Computed values

Calculations on Pt₂PbTe (space group R3m) with DFT (r2SCAN) yield a total magnetic moment per atom of 0.0 μ_B/atom.